Calculated properties

Calculations on an individual Cu ad-atom on Cu(100) whose topmost layer has one in four atoms replaced by Zr with transition-state theory on r2SCAN+rVV10 (remark: not checked against measurements; the adatom is metastable, as it's lower once it enters or rearranges the surface; the adatom is partly embedded, or the surface buckles under it; the added element's arrangement is assumed; the prefactor is assumed, and may be tenfold off) yield a rate per path of exchange with a surface atom (25 °C) of 1.2e+07 s⁻¹, a rate per path of exchange with a surface atom (100 °C) of 1.8e+08 s⁻¹, a rate per path of exchange with a surface atom (250 °C) of 3.7e+09 s⁻¹ and a rate per path of exchange with a surface atom (400 °C) of 2e+10 s⁻¹.
With RPBE on rescaled r2SCAN geometries, we obtain for O trapped at a vacancy of N in NbN in P-6m2 (O next to 6 Nb and 2 N) (remark: not checked against measurements) a binding energy of interstitial O to the vacancy (positive if they attract, without zero-point energy) of 5.63 eV and a binding energy of interstitial O to the vacancy (positive if they attract, with zero-point energy from r2SCAN) of 5.67 eV.
Calculations on the elementary step chd* → cyclo[CH2CHCHCHCHCH]* + H* on Ru(0001) with coadsorbed CH3 at 5.9 per nm² (1.02 nm² cell, chd: 1,3-cyclohexadiene) with harmonic transition-state theory on rev-vdW-DF2 (remark: this method missed its lab check on clean surfaces' barriers; any barrier to entering the layer is left out; may be too fast, as any rise to the separated fragments isn't counted) yield a log10 of the reaction probability per collision from the gas (300 °C, if the layer doesn't block it) of 0.0.
With HSE06 on r2SCAN+rVV10 geometries, we obtain for non-polar orthorhombic (Pbcn) HfO2 with Se on 1.56% of the anion sites (stress-free, Hf32O63Se cell) (remark: not checked against measurements) a calculated band gap (counting any defect levels) of 4.9 eV.
With HSE06, we obtain for a Ti–vacancy defect pair (Ti_Hf–V_O) in hafnon (HfSiO4) (charge -2, spin 1, about Cs symmetry, nucleus: O with 1 Si at 1.69 Å and 2 Hf at 2.14 to 2.22 Å, 3.97 Å from the atom with the most spin) a net p spin on the atom (in its PAW sphere) of -0.002 electrons.
With HSE06 on r2SCAN geometries, we obtain for a Zn atom (bonded to 4 O and 1 H; to 4 O without the defect; 1.87 Å from the defect) at an O vacancy holding two H (charge +2; as one H on metal and a hydroxyl; the missing O was bonded to 2 Ga and 1 Zn; nearest metals Ga at 1.8 Å, Zn at 1.9 Å, Ga at 2.8 Å, Ga at 3.2 Å and In at 3.5 Å) in a-In–Ga–Zn–O with cation ratio In:Ga:Zn = 10:1:1 (remark: such values missed their lab check; a learned potential made the glass) a quadrupole coupling C_Q of ⁶⁷Zn of 5.8 MHz.
With PBEsol, we obtain for the band of the bend of CH bonded to two C and Ru (the 6th highest in wavenumber of 6 such; 3 modes per cell) at the reacting site after the step RuCp2 → Ru(C5H5)* + C5H5* on bare W(110) (1.1 nm² cell) (remark: such values missed their lab check in r2SCAN+rVV10; the product may have lower forms) a harmonic wavenumber (intensity-weighted mean) of 758 cm-1.
Calculations on Al6Re in Cmcm (stoichiometric crystal) with PBEsol + transition-state theory with r2SCAN vibrations (remark: the same calculation in r2SCAN missed its lab check on diffusion in compounds; a lower path may exist) yield a Arrhenius activation energy at 300 °C of the net-transport (not tracer) diffusivity of whole formula units (along b) of 3.95 eV, a log10 of the net-transport (not tracer) diffusivity of whole formula units in cm²/s at 100 °C (along b) of -51.1, a log10 of the net-transport (not tracer) diffusivity of whole formula units in cm²/s at 300 °C (along b) of -32.5 and a log10 of the net-transport (not tracer) diffusivity of whole formula units in cm²/s at 400 °C (along b) of -27.3.
Calculations on an In atom (bonded to 5 O at 2.10 to 2.27 Å) in amorphous In-Zn oxide (In:Zn = 1:1) (defect-free, quenched sample 7) with r2SCAN (remark: such values missed their lab check, which had only other elements; a learned potential made the glass) yield a quadrupole coupling C_Q of ¹¹⁵In of -197 MHz and a field-gradient asymmetry η of 0.28.
With HSE06-D3(BJ)//r2SCAN+rVV10, we obtain for the etch step *Sr + *OH + HF(g) + HF(g) → *Sr-F + HF(g) + H2O(g) (HF turning OH into H2O, with a second HF as the proton's relay, with its F going to Sr) on hydroxylated tetragonal SrTiO3(001), SrO-ended, with 3.3 OH that bridge two Sr and 3.3 lattice OH per nm² (1.21 nm² cell) (remark: not checked against measurements; a better way to the gas may need less; no saddle was found; other bonds change too; the surface is metastable, as it has a lower form) an overall barrier (largest rise from any state to a later one, desorption included) of 2.82 eV.
With r2SCAN+rVV10, we obtain for the reaction Ge-Se + H2O → Ge-OH + H-Se of one molecule with one Ge-Se bond in vitreous GeSe2 (at one 2.4 Å bond picked as typical, with the attacked Ge bonded to 4 Se, and the leaving Se to 2 Ge at an angle of 101° to the bond) (remark: this method missed its lab check on reaction energies; a learned potential made the glass) a free energy of reaction (each gas at 1 bar, 25 °C) of 0.86 eV, a free energy of reaction (each gas at 1 bar, 400 °C) of 1.42 eV and a free energy of reaction (each gas at 1 bar, 900 °C) of 2.11 eV.
Calculations on Al(Me-amd)(CH3)2 adsorbed on Al/Ni-terminated NiAl(110) (Me-amd: N,N'-dimethylacetamidinate) with rev-vdW-DF2 (remark: this method missed its lab check on binding energies) yield a harmonic free energy of adsorption at 10 Pa (200 °C) of 0.29 eV.
With r2SCAN+rVV10, we obtain for interstitial Co in monoclinic As2Se3 in P21/c a Bader charge of the Co atom (defect charge +1) of 0.62 e, a Bader charge of the Co atom (defect charge 0) of 0.41 e, a Bader charge of the Co atom (defect charge -1) of 0.24 e and a Bader charge of the Co atom (defect charge -2) of 0.31 e.
Calculations on the gas-phase insertion NiCl2 + SiF2 → Ni(SiClF2)Cl with CCSD(T)//ωB97X-D3(BJ) (remark: the same calculation in ωB97M-V missed its lab check on activation energies; its basis overbinds saddles with such heavy atoms, so the barrier is probably too low) yield a transition-state enthalpy at 298 K (relative to the separated reactants, triplet path, step 2 of 2) of -86.7 kJ/mol.
Calculations on the transition state of the gas-phase ligand exchange Sn(N(CH3)2)4 + Zn(C2H5)2 → Sn(N(CH3)2)3(C2H5) + Zn(N(CH3)2)(C2H5) (singlet path) with ωB97X-D3(BJ) yield a magnitude of the imaginary frequency of 98 cm-1, a N-Zn distance (additional bond between the two reactants) of 2.22 Å, a N-Zn Mayer bond order (additional bond between the two reactants) of 0.31 and a total Hirshfeld charge on the first reactant's atoms of 0.08 e.
Calculations on an O atom (bonded to 4 Zn; 2.75 Å from the defect) at an O vacancy holding one H (charge -1; as H on metal; the missing O was bonded to 1 In and 3 Zn; nearest metals Zn at 1.9 Å, Zn at 2.0 Å, Zn at 2.1 Å, In at 2.2 Å and Zn at 3.1 Å) in amorphous In-Zn-O with In:Zn = 1:3 with HSE06 on r2SCAN geometries (remark: such values missed their lab check; a learned potential made the glass; it may ionize in a larger cell; metals trap two of the electrons, and in HSE06 such forms are almost never as stable as charge +1) yield a quadrupole coupling C_Q of ¹⁷O of -1.88 MHz.
Calculations on a slab model of the orthorhombic Pca21 HfO2 (101) surface (free-standing, 8 cation layers) (polar axis c, at -1.5% biaxial strain, with 1 × (OH⁻ added on the positive face and H⁺ added on the negative face) per 35 Å² cell) with HSE06 on r2SCAN+rVV10 geometries (remark: not checked against measurements; the bare film is only metastable; sensitive to the arrangement of H) yield a change in ionisation energy from the bare film (from the bulk band edge, mean of both faces) of -0.52 eV.
With PBEsol + defect scattering theory, we obtain for interstitial N next to a vacancy of Ir in Al3Ir in P63/mmc (remark: not checked against measurements; the lattice has imaginary phonons in one or more functionals; a host atom left its site as it relaxed; may depend on the cell's size) a residual resistivity in the dilute limit (averaged over directions) of 74.7 μΩ cm per at.%.
With rev-vdW-DF2, we obtain for the band of the C-H stretch of CH3 bonded to N (the higher in wavenumber of 2 such; 2 modes per cell) at the reacting site after the step SiMe3* → SiMe2* + Me* (earlier: SiMe3(NMe2) dissociates at its bond to NMe2) on bare Ir(111) surface (1.0 nm² cell) (remark: such values missed their lab check in r2SCAN+rVV10; the product may have lower forms) a harmonic wavenumber (intensity-weighted mean) of 2925 cm-1.
With PBEsol + transition-state theory with r2SCAN vibrations, we obtain for the Si vacancy on the Si-terminated C40-NbSi2(10-11) surface (top atoms shifted to the lowest form found in the cut's own cell) (remark: the same calculation in r2SCAN missed its lab check on pure metals' adatoms; a lower path may exist; this form of the face wouldn't be stable in equilibrium) a log10 of the defect's own diffusion coefficient in cm²/s at 300 °C (along [010]) of -11.4, a log10 of the surface mass-transport diffusivity δD in cm³/s at 100 °C (along [010], stoichiometric crystal) of -30.1, a log10 of the surface mass-transport diffusivity δD in cm³/s at 300 °C (along [010], stoichiometric crystal) of -23.2 and a log10 of the surface mass-transport diffusivity δD in cm³/s at 400 °C (along [010], stoichiometric crystal) of -21.2.
Calculations on SiHCl3 on Si-terminated CoSi2(111) with 3.6 preadsorbed CO per nm² (1.12 nm² cell) with rev-vdW-DF2 (remark: this method missed its lab check on clean surfaces) yield an adsorption energy (negative if bound) of -0.46 eV and a change in adsorption energy from the clean surface (positive if weaker) of -0.07 eV.
Calculations on an O atom (bonded to 1 Ga and 2 Zn; 2.98 Å from the defect) at an O vacancy with one H 2.9 Å away (charge -1; as H on metal; the missing O was bonded to 3 Ga; the metals nearest to the vacant site are Ga at 1.6 Å, Ga at 1.6 Å, Ga at 2.1 Å, Ga at 3.4 Å and Ga at 3.4 Å) in amorphous Ga-Zn oxide (Ga:Zn = 5:1) with HSE06 on r2SCAN geometries (remark: such values missed their lab check; a learned potential made the glass; metals trap two of the electrons) yield a quadrupole coupling C_Q of ¹⁷O of 5.36 MHz.
Calculations on Ga migration by the vacancy mechanism in RuTi in Pm-3m (on Ru's site, paired with a vacancy of Ru) with r2SCAN (remark: not checked against measurements) yield a solute-vacancy binding energy (positive if they attract) of 0.09 eV.
With HSE06 ΔSCF on r2SCAN geometries, we obtain for F on O's site next to N on O's site in hexagonal La2O3 in P-3m1 (charge -2, on the O site with 6 La at 2.73 Å and the O site with 4 La at 2.37 to 2.45 Å, atom: F with 6 La at 2.70 to 2.98 Å, 5 O at 2.96 to 3.10 Å and 1 N at 3.11 Å, part of the defect) (remark: such values missed their lab check, which had only other elements; less sure, as charge may have moved towards the hole) a core-level F 1s binding-energy shift (relative to F on O's site at charge +1) of -0.55 eV.